When aqueous [NiCl3(H2O)3]⁻ (octahedral, triplet) is calculated with ωB97M-V/SMD//B3LYP-D4 with no outer waters, the lowest Ni–Cl Wiberg bond index is 0.25, the max. WBI(Ni–Cl) is 0.26 and the Ni–O(water) Wiberg bond order is 0.13.
We ran ωB97M-V/SMD//B3LYP-D4 with no outer waters on [NiCl₃(H₂O)₃] in water (octahedral, doublet) (remark: spin-contaminated) and found that its lowest Ni–Cl Wiberg bond index is 0.41, its max. WBI(Ni–Cl) is 0.51, its smallest WBI between Ni and a coordinated water molecule is 0.16 and its Ni–H₂O Wiberg bond order (highest value) is 0.20.